DFT results

With HSE03, we obtain for a Ge2NiRuTi2(100) slab (space group Pmn21) (3.8 Å thick film) a WF of 4.58 eV. Calculations on a sheet of SSe9Sn3Ti2 (space group Cm) (1 ML) with rVV10 yield an average nearest-neighbor distance ⟨dNN⟩ of 2.611 Å, a vertical distance between the top and bottom atoms of 3.898 Å, a lattice parameter a of 3.727 Å and a b-axis length of 16.68 Å. Calculations on ordered Li2RhAl0.5Ga0.5 (space group P-4m2) with optB88-vdW yield a calculated VBM–CBM gap of 0.00 eV. Calculations on Pt substituting for Ni (site 1 of 2) in Ni3Al2 (space group Fdd2) (1 in 18) with r2SCAN+rVV10 yield an electronic density of states near the Fermi level (within about 0.4 eV) of 0.603 states/eV per atom. Calculations on BeZnSn2As4 (space group I-42m) with r²SCAN yield a lattice parameter a of 5.782 Å, a lattice constant c of 11.37 Å, a mass per unit volume of 5.344 g/cm^3, an average nearest-neighbor distance ⟨dNN⟩ of 2.390 Å and a minimum interatomic distance of 2.282 Å. Calculations on BeMgTe3Zn (space group P3m1) with r²SCAN yield a mh* (harmonic average over directions) of 0.317 m_0. With r²SCAN, we obtain for a BiPSc2(11-20) slab (space group R3m) (5.6 Å thick film) a WF of 4.00 eV. With rev-vdW-DF2, we obtain for the (010) surface of HfIrAl2 (space group Cmcm) (4.8 Å film) (remark: doubtful: it includes the strain energy of another functional's geometry) a surface formation energy of 2.13 J/m2. With BEEF-vdW, we obtain for a Fe2IrRh6(100) slab (space group C2/m) (12.4 Å thick film) (remark: doubtful: it includes the strain energy of another functional's geometry) a surface formation energy of 2.18 J/m2. With PBEsol, we obtain for a (001) film of Ti4CSb2 (about 14 Å thick (on the ordered crystal's own axes), with Hf for the outermost Ti) an average nearest-neighbor distance ⟨dNN⟩ of 2.311 Å, a vertical distance between the top and bottom atoms of 11.66 Å and a dNN between a substituted site and the rest of the film of 2.116 Å. With HSE12s, we obtain for NaLiB12C2 (space group Pm) an electron band mass of 0.31 m_0. Calculations on a sheet of Se6TaTiZr with LDA yield a calculated energy separation between the highest filled and lowest empty states of 0.000 eV. With MACE-MPA-0 (machine-learned potential), we obtain for the neutral O self-interstitial in Al2Hf3O12Sr3 (space group R3) (pure-element reservoirs, 40-atom supercell) (remark: doubtful: the cells may differ in a second way, such as a distortion that only some of them made, so their differences needn't come from the stated change) a defect formation enthalpy ΔHf of -0.44 eV. With r2SCAN+rVV10, we obtain for ordered Pb2CdO2Br1.5Cl0.5 (space group P1) a volume of 22.5 Å^3/atom. With HISS, we obtain for the (110) surface of Ca2ZnGa6 (space group C2/m) (15.1 Å film) (remark: doubtful: it includes the strain energy of another functional's geometry) a surface formation energy of 0.81 J/m2. With r²SCAN, we obtain for Cl substituting for S (next to 2 Cu) in CsCuBi2S4 (space group Cmcm) (6.25% Cl) a lattice parameter a of 4.218 Å, a b-axis length of 14.15 Å, a lattice constant c of 14.33 Å, a doped-site bond distance d_avg, averaged over the 2 nearest neighbours of 2.748 Å and a volume change per atom of 1.999 %.